compound	space group	functional	remark	formation energy from the elements [eV per atom]
FeIr3Ta2	Cmmm	TM	doubtful: it includes the strain energy of another functional's geometry	-0.53
Hf3TiIr6	Amm2	DFT-r2SCAN	-	-0.77
AcBa2I2LaO4	Cm	DFT-HSE06	-	-2.98
As2Ga3P2Sb	R3m	PET-OMAD-S (machine-learned potential)	-	-0.13
ClCuH2O	Pmma	RPA@r2SCAN	doubtful: it includes the strain energy of another functional's geometry	-0.76
BaO6RhSb	P-31c	vdW-DF-C09	doubtful: it includes the strain energy of another functional's geometry	-1.64
ordered Mo0.5W0.5Ir2Ga	P4/mmm	DFT-HSE06	doubtful: it includes the strain energy of another functional's geometry	-0.50
Sc3SnO2	P63/mmc	DFT-r2SCAN	-	-2.27
Nb2NiCo3	R-3m	MACE-MPA-0 (machine-learned potential)	-	-0.17
I6NbV	P-31m	LAK	doubtful: it includes the strain energy of another functional's geometry	-0.90
Cs2Ge2PbTe4	C2/m	DFT-r2SCAN	-	-0.60
Y3ZrO	Pm-3m	MS-PBEl	-	-1.05
Hf6Zn7	R-3m	DFT-HSE06	-	-0.18
Hf4CoGa	P4/mcc	DFT (LDA)	doubtful: it includes the strain energy of another functional's geometry	-0.36
CaYPTe	R3m	DFT-HSE06	-	-1.73
CuGePd2	Pmmn	PET-OMat-S (machine-learned potential)	-	-0.32
AsCuIn2Se2	I-4m2	DFT (LDA)	-	-0.33
Sn2Zr	I4_1/amd	MS-PBEl	doubtful: it includes the strain energy of another functional's geometry	-0.41
C3Ge2	Imma	r2SCAN+D3(BJ)	-	0.62
AuAsO4	C2/c	SevenNet-l3i5 (machine-learned potential)	-	-0.71
Ag2CdS2Se2Si	C2	DFT-HSE06	-	-0.51
CrO8RbTe2	P-3	DFT-PBEsol	-	-1.24
CsO4Rb2Re	I-4	DFT-HSE06	-	-1.59
C7Si5Ta2	R3m	DFT-r2SCAN	-	-0.13